formula & system & method & remark & infrared intensity (per cell, field normal to the surface) [km/mol] \\
\hline
hydroxylated α-cristobalite SiO2(101) (single silanols, 4.9 OH/nm²) & band of the Si-O stretch of OH bonded to Si (mixed with the bend of OH bonded to Si; motion of the slab's own bonds; 6 modes per cell) at the reacting site before the step O-H* + HfCp2Me2 → O-Hf(C5H5)2Me* + CH4, computational cell 1.6 nm² in area & r²SCAN+rVV10 & not checked against measurements & 470 \\